formula & space group & system & method & remark & result \\
\hline
hexagonal BN & - & -3% uniaxial strain along [1-100] & GFN1-xTB (tight binding) & - & energy relative to the unstrained structure 20.76 meV per atom; uniaxial normal stress (compression negative) -24.24 GPa \\
Cr2VAs2I2 & C2/m & +2.4% uniaxial strain along [001] & MACE-MPA-0 (machine-learned potential) & - & energy relative to the unstrained structure 1.256 meV per atom; uniaxial normal stress (compression negative) 0.632 GPa \\
NaLuO2 & I41/amd & +2.25% biaxial strain in the (001) plane, other dimensions held & PET-OMat-S (machine-learned potential) & - & energy relative to the unstrained structure 12.00 meV per atom; average of the two in-plane principal stresses (tension taken as positive) 6.240 GPa \\
AgAu2Sn & Pmm2 & +3.6% uniaxial strain along [010] & DFT (PBEsol) & doubtful: the k-mesh, or the interpolation on it, may be too coarse & energy relative to the unstrained structure 3.139 meV per atom; uniaxial normal stress (compression negative) 0.943 GPa \\
ordered In0.5Al0.5P & P-4m2 & -1% biaxial strain in the (001) plane & GFN1-xTB (tight binding) & - & energy relative to the unstrained structure 1.312 meV per atom; average of the two in-plane principal stresses (tension taken as positive) -0.887 GPa \\
Zn5SeTe4 & Imm2 & +1.5% biaxial strain in the (001) plane & Stillinger-Weber (force field) & - & energy relative to the unstrained structure 3.151 meV per atom; average of the two in-plane principal stresses (tension taken as positive) 1.219 GPa \\
W3MoO12 & Pmm2 & -1.5% uniaxial strain along [010] & hybrid DFT (HSE06) & doubtful: it includes the strain energy of another functional's geometry & energy relative to the unstrained structure 0.123 meV per atom \\
BaReO3 & P63mc & -2% biaxial strain in the (0001) plane & PET-OMAD-S (machine-learned potential) & - & energy relative to the unstrained structure 5.070 meV per atom; average of the two in-plane principal stresses (tension taken as positive) -2.964 GPa \\
zinc-blende AlP & - & +1.6% biaxial strain in the (110) plane, other dimensions held & GFN1-xTB (tight binding) & - & energy relative to the unstrained structure 5.277 meV per atom; average of the two in-plane principal stresses (tension taken as positive) 2.399 GPa \\
VNbO4 & Cmmm & +2% uniaxial strain along [010] & PET-OMat-S (machine-learned potential) & - & energy relative to the unstrained structure 3.352 meV per atom; uniaxial normal stress (compression negative) 4.545 GPa \\
ordered Ta0.5Nb0.5N & P-62m & +1.5% shear strain between [1-100] and [0001] & SevenNet-0 (machine-learned potential) & - & energy relative to the unstrained structure 1.127 meV per atom; shear stress 2.184 GPa \\
ordered PbSe0.25Te0.75 & R-3m & -1.2% biaxial strain in the (0001) plane & DFT (LDA) & - & energy relative to the unstrained structure 2.002 meV per atom; average of the two in-plane principal stresses (tension taken as positive) -0.849 GPa \\
Ga2TeSe & P3m1 & +1.6% biaxial strain in the (0001) plane & PBE+D3(BJ) & - & energy relative to the unstrained structure 3.479 meV per atom; average of the two in-plane principal stresses (tension taken as positive) 1.354 GPa \\
C & R-3m & +0.5% uniaxial strain along [11-20] & DFT (LDA) & - & energy relative to the unstrained structure 0.693 meV per atom; uniaxial normal stress (compression negative) 5.095 GPa \\
Li6O2ClBr & P4/mmm & +1.2% uniaxial strain along [001] & DFT (LDA) & - & energy relative to the unstrained structure 0.432 meV per atom; uniaxial normal stress (compression negative) 1.054 GPa \\
wurtzite GaP & P63mc & +2.4% shear strain between [11-20] and [0001] & DFT (PBE) & - & energy relative to the unstrained structure 1.555 meV per atom; shear stress 1.002 GPa \\